First-principles data

According to r2SCAN meta-GGA, an O atom (bonded to 1 In, 1 Ga and 1 Zn at 1.84 to 2.09 Å) in amorphous InGaZnO4 of low density (4.75 g/cm³) (defect-free, quenched sample 7) (remark: such values missed their lab check; a learned potential made the glass) has a ¹⁷O quadrupole coupling constant (C_Q) of 4.84 MHz and a ηQ of 0.56.